Simulation summary

crystal & space group & case & method & remark & result \\
\hline
Sc₂YC₂ & P3̄m1, no. 164 & - & HISS & - & density of states N(E) averaged over approximately E_F ± 0.4 eV 0.253 states/eV per atom; mixing energy relative to Y₃C₂ and Sc₃C₂ in the P3̄m1 structure 39.93 meV/atom \\
SrCd₄O₅ & I4/m, no. 87 & - & PET-MAD-S 1.6 (machine-learned potential) & without LO-TO splitting & highest-frequency Γ mode without LO–TO splitting 439 1/cm \\
Pd₄Mo & R3̄m, no. 166 & biaxial ε_∥ = +0.75%, (0001) plane & PBEsol & - & density of states N(E) averaged over approximately E_F ± 0.2 eV 1.286 states/eV per atom; strain energy per atom 2.298 meV/atom; half-trace of the in-plane stress tensor (compression negative) 3.183 GPa \\
B₄N₃P & Cm, no. 8 & - & PBEsol & - & enthalpy of formation -0.7 eV atom⁻¹ \\
SnSr₃Se₄ & Pm3̄m, no. 221 & - & LDA & - & hole conductivity effective mass (directional harmonic mean) 0.045 m₀; Voigt–Reuss–Hill shear modulus 28.89 GPa; VRH-averaged elastic modulus E 72.98 GPa; highest zone-center phonon frequency of the computed cell 165.8 1/cm; Hill-averaged Poisson ratio 0.263; polycrystalline P-wave velocity 4.188 km/s \\
Ir₅Re & Cmmm, no. 65 & biaxial ε_∥ = +3%, (001) plane & HSE06 & without LO-TO splitting & highest-frequency Γ mode without LO–TO splitting 200 1/cm \\
GaIn₂La₃ & P3̄m1, no. 164 & uniaxial strain ∥ [112̄0]: +0.75% & mBEEF & - & density of states N(E) averaged over approximately E_F ± 0.2 eV 0.573 states/eV per atom \\
NiPt₂Mo & P4/mmm, no. 123 & - & PBEsol & - & polycrystalline P-wave velocity 5.001 km/s; polycrystalline shear wave velocity 2.522 km/s; Debye temperature from elastic constants 349.4 K \\
Al₃ScInN₅ & R3m, no. 160 & uniaxial strain ∥ [0001]: +1.2% & PBEsol & - & lowest ω_opt(Γ) (< 0 if imaginary) 68.71 1/cm; average high-frequency dielectric constant 5.825; isotropically averaged refractive index n(λ → ∞) 2.413 \\
Ag₂Ca₂SeTeF₂ & P4mm, no. 99 & in the unit cell of Sr₂Ag₂SeTeF₂ & PBE0 & - & lowest ω_opt(Γ) (< 0 if imaginary) 36.57 1/cm \\
A15 PtV₃ & - & uniaxial strain ∥ [110]: -1.5% & CHGNet 0.3.0 (machine-learned potential) & without LO-TO splitting & highest-frequency Γ mode without LO–TO splitting 187 1/cm \\
SnAuZr₆ & Pm3̄, no. 200 & - & N12 & - & enthalpy of formation -0.4 eV atom⁻¹ \\
SnZn₂SiAs₄ & I4̄2m, no. 121 & biaxial ε_∥ = +1.6%, (001) plane & HISS & - & theoretical energy band gap 1.0 eV \\
MoTaCN & Imm2, no. 44 & - & HSE06 & doubtful: it includes the strain energy of another functional's geometry & enthalpy of formation -0.7 eV atom⁻¹ \\
Sc₆Si₂Te₃Se & C2, no. 5 & - & r2SCAN & - & avg. distance from Se to its 6 NNs 2.838 Å; avg. distance from Te to its 6 NNs 2.945 Å \\
LiH₃SO & C2/m, no. 12 & - & HSE06+D3 & - & ρ_calc 1.405 g/cc; avg. NN distance r_NN 1.335 Å; unit-cell edge length a 7.754 Å; b-axis lattice constant 9.343 Å; unit-cell edge length c 4.058 Å; β (conventional cell) 111.1 degrees \\